Simulation summary

SrSiP₂ (#122) by r2SCAN meta-GGA (remark: signs depend on the cell's orientation) → electronic EO coefficient r63^el -1.35 pm/V, electronic EO coefficient r41^el -1.56 pm/V
Cd₄TeSe₂S (#121) by r²SCAN and r²SCAN+rVV10 (remark: signs depend on the cell's orientation) → electronic EO coefficient r41^el 3.16 pm/V, electronic EO coefficient r63^el 3.19 pm/V